DFT results

Q: What does HSE06 give for orthorhombic rubidium copper vanadium sulfide RbCu2VS4 in Ama2, no. 40 (shear strain of +4.5% between the [100] and [010] directions) (remark: without LO-TO splitting)?
A: The top zone-centre optical mode is 495 cm-1.

Q: What does r2SCAN+D3(BJ) give for LiH4WNS4 in I-4 (remark: without LO-TO splitting)?
A: The top zone-centre optical mode is 3378 cm-1.

Q: What does PBEsol give for chalcopyrite GaAlAs2 in I-42d (remark: without LO-TO splitting)?
A: The top zone-centre optical mode is 358 cm-1.

Task: estimate the rVV10 result for trigonal Ti3SSe3Te2 in P3m1, no. 156 (remark: without LO-TO splitting).
Answer: top zone-centre optical mode 315 cm-1

Q: What does r2SCAN+D3(BJ) give for tetragonal vanadium selenide V3Se2 in I4/mmm, no. 139 (at the lattice parameters of V3Te2) (remark: without LO-TO splitting)?
A: The top zone-centre optical mode is 369 cm-1.

Q: What does BEEF-vdW give for tetragonal Ba3Sc2Cu2O5Te2 in I4/mmm, no. 139 (remark: without LO-TO splitting)?
A: The top zone-centre optical mode is 697 cm-1.

Q: What does PBEsol give for hexagonal barium calcium arsenide BaCaAs2 in P-6m2, no. 187 (+2% axial strain along [1-100] at fixed cross-section) (remark: without LO-TO splitting)?
A: The top zone-centre optical mode is 220 cm-1.

Task: estimate the WC result for orthorhombic La3P2S in Immm, no. 71 (remark: without LO-TO splitting).
Answer: top zone-centre optical mode 263 cm-1